Simulation summary

| Formula | Symmetry | Functional | Result |
|---|---|---|---|
| MnCuAu | I4mm, #107 | r2SCAN meta-GGA | EFG tensor eigenvalue V$_{zz}$ for Mn -0.27 ×10²¹ V/m² |
| YAuTe$_2$ | R3m, #160 | r2SCAN+rVV10 | root mean square atomic displacement (Y, ∥ c, 298 K) 0.135 angstrom; rms thermal displacement of Y atoms normal to the c axis at 298 K 0.105 angstrom; root mean square atomic displacement (Au, ∥ c, 298 K) 0.179 angstrom; rms thermal displacement of Au atoms normal to the c axis at 298 K 0.120 angstrom; root mean square atomic displacement (Te, ∥ c, 298 K) 0.122 angstrom; rms thermal displacement of Te atoms normal to the c axis at 298 K 0.110 angstrom |